Simulation summary

[hybrid DFT (HSE06)] monoclinic ZrO2 [P21/c], Mn on Zr's site, charge -2, spin 5/2, about C1 symmetry, nucleus: O with 3 Zr at 2.10 to 2.21 Å and 1 Mn at 2.33 Å, 2.33 Å from the atom with the most spin: isotropic ¹⁷O hyperfine coupling a = -5.55 MHz, axial ¹⁷O hyperfine coupling b (A∥ = a + 2b) = -1.11 MHz, quadrupole coupling eQVzz/h of ¹⁷O = 0.53 MHz, field-gradient asymmetry η = 0.45, net spin on the atom (in its Voronoi cell) = 0.036 electrons, net s spin on the atom (in its PAW sphere) = 0.003 electrons